With r2SCAN shifted to the HSE06 gap with spin–orbit coupling, we obtain for gamma-lead tetragermanate a refractive index at 589 nm at 13° to the c axis of 1.88, an index of refraction for b-polarized light (589 nm) of 1.94 and a refractive index at 589 nm in a direction 38° from the a axis of 1.95. In experiments on PbGe4O9 (otjisumeite), the refractive index is 1.92 (single crystal, at 589 nm, least principal value).